{"compound": "vacant O site near the amorphous HfO₂/monolayer MoS₂ interface", "system": "4.3 Å into the amorphous HfO2 from interface 2, at a site bonded to 4 Hf", "method": "HISS", "remark": "one site in one model; one charge is only metastable; includes a wider rearrangement of the stack; not converged with the cell's size; a lower structure may be missing; the same calculation in HSE06 missed its lab check", "defect level (+2/+1) above the valence band edge of monolayer MoS₂ [eV]": 3.67}
{"compound": "Mo-on-Al substitution near the interface between an amorphous Al₂O₃ overlayer and a MoS₂ monolayer", "system": "2.3 Å into the amorphous Al2O3 from interface 1, at a site bonded to 4 O", "method": "HISS", "remark": "one site in one model; one charge is only metastable; the same calculation in HSE06 missed its lab check", "defect level (+1/0) above the valence band edge of monolayer MoS₂ [eV]": 2.46}